First-principles data

1. fluorine interstitial (F_i) in amorphous InGaZnO4, mean over sites: HSE06 + transition-state theory with r²SCAN prefactors (remark: a learned potential made the glass; not checked against measurements; a lower hop is often missed; one hop doesn't show how mobile it is) log₁₀(k/s⁻¹) for the lowest-barrier F hop to another site, q = -1, 100 °C -1.8, log₁₀(k/s⁻¹) for the lowest-barrier F hop to another site, q = -1, 250 °C 2.4, log₁₀(k/s⁻¹) for the lowest-barrier F hop to another site, q = -1, 400 °C 4.7